cubic Al (Fm3̄m, #225), under [211] uniaxial tensile stress / r2SCAN meta-GGA (remark: not checked against measurements; in r2SCAN an instability sets in before the peak) / critical engineering strain εc at peak tensile stress 17.5 %
cubic Ir (Fm3̄m, #225), under [111] uniaxial tensile stress / DFT (PBEsol) (remark: not checked against measurements; in r2SCAN an instability sets in before the peak) / critical engineering strain εc at peak tensile stress 17.5 %
C (P63/mmc), graphitic structure, in tension along [2-1-10], other stresses relaxed / r2SCAN+rVV10 (remark: not checked against measurements) / critical engineering strain εc at peak tensile stress 30 %
hexagonal Ru (P6₃/mmc, #194), under [21̄1̄0] uniaxial tensile stress / DFT (PBEsol) (remark: not checked against measurements) / critical engineering strain εc at peak tensile stress 12.5 %
NiAl (Pm-3m), in tension along [211], other stresses relaxed / r2SCAN meta-GGA (remark: not checked against measurements) / critical engineering strain εc at peak tensile stress 21.9 %
tetragonal Al₃Ru₂ (I4/mmm, #139), Os₂Al₃-type, uniaxial tension along [001], other stress components relaxed / DFT (PBEsol) (remark: not checked against measurements) / critical engineering strain εc at peak tensile stress 17.5 %
hexagonal NTa (P6̄m2, #187), WC-type, uniaxial tension along [21̄1̄0], other stress components relaxed / RPBE (remark: not checked against measurements) / critical engineering strain εc at peak tensile stress 25 %
orthorhombic Si₂Ti (Fddd, #70), C54, lattice parameters b < a < c, under purely uniaxial tensile stress in the [001] direction / r2SCAN meta-GGA (remark: not checked against measurements; in r2SCAN an instability sets in before the peak) / critical engineering strain εc at peak tensile stress 22.5 %
cubic NTi (Fm3̄m, #225), under [111] uniaxial tensile stress / RPBE (remark: not checked against measurements; in r2SCAN an instability sets in before the peak) / critical engineering strain εc at peak tensile stress 42.5 %
hexagonal MoP (P6̄m2, #187), WC-type, uniaxial tension along [101̄0], other stress components relaxed / r2SCAN meta-GGA (remark: not checked against measurements) / critical engineering strain εc at peak tensile stress 18.4 %
hexagonal GaN (P6₃mc, #186), WZ, [21̄1̄0] tension, other σij = 0 / r2SCAN meta-GGA (remark: not checked against measurements) / critical engineering strain εc at peak tensile stress 25 %
cubic NNb (Fm3̄m, #225), under [110] uniaxial tensile stress / r2SCAN meta-GGA (remark: not checked against measurements; in r2SCAN the structure is unstable, or nearly so, even before it's strained; earlier instabilities weren't tested) / critical engineering strain εc at peak tensile stress 6.6 %
tetragonal In (I4/mmm, #139), body-centred tetragonal structure, in tension along [001], other stresses relaxed / DFT (PBEsol) (remark: not checked against measurements; in r2SCAN the structure is unstable, or nearly so, even before it's strained; earlier instabilities weren't tested) / critical engineering strain εc at peak tensile stress 40 %
cubic AsB (F4̄3m, #216), under [100] uniaxial tensile stress / r2SCAN meta-GGA (remark: not checked against measurements) / critical engineering strain εc at peak tensile stress 32.5 %
MgO (Fm-3m), in tension along [111], other stresses relaxed / DFT (PBEsol) (remark: not checked against measurements; in r2SCAN an instability sets in before the peak) / critical engineering strain εc at peak tensile stress 40 %
cubic CaF₂ (Fm3̄m, #225), CaF2 prototype, tensile axis ∥ [100], all other σij = 0 / r2SCAN meta-GGA (remark: not checked against measurements; in r2SCAN an instability sets in before the peak) / critical engineering strain εc at peak tensile stress 50 %